Computed values

Task: estimate the r²SCAN result for the (131) facet of FeIr5 [Cmmm].
Answer: adsorption energy E_ads of O at the r2SCAN level 0.24 eV, DFT-r2SCAN CO adsorption energy -2.24 eV and atomic oxygen adsorption energy minus CO adsorption energy from the r²SCAN meta-GGA 2.477 eV

Q: What does r²SCAN give for the (001) facet of NaCo3O6 [C2/m]?
A: The adsorption energy E_ads of O at the r2SCAN level is 3.362 eV, the DFT-r2SCAN OOH adsorption energy is 4.03 eV and the atomic oxygen adsorption energy minus OOH adsorption energy from the r²SCAN meta-GGA is -0.66 eV.

Task: estimate the r²SCAN result for the (112) facet of Y2Rh2In [Immm].
Answer: adsorption energy E_ads of O at the r2SCAN level -1.943 eV

Q: What does r²SCAN give for the (130) facet of Zr4AlN2 [Cmcm]?
A: The adsorption energy E_ads of O at the r2SCAN level is -3.10 eV.

Task: estimate the r²SCAN result for the (111) facet of B33 HfPt [Cmcm].
Answer: adsorption energy E_ads of O at the r2SCAN level -2.186 eV

Q: What does r²SCAN give for the (20-1) facet of Cr3S4-type Co3Se4 (slab: large)?
A: The adsorption energy E_ads of O at the r2SCAN level is 2.172 eV.

Task: estimate the r²SCAN result for the (112) facet of PbCu3S4 [I-42m].
Answer: adsorption energy E_ads of O at the r2SCAN level 1.61 eV, DFT-r2SCAN OH adsorption energy 0.60 eV and atomic oxygen adsorption energy minus OH adsorption energy from the r²SCAN meta-GGA 1.02 eV

Task: estimate the r²SCAN result for Tm3PtAg2 [P-3m1].
Answer: adsorption energy E_ads of O at the r2SCAN level -2.735 eV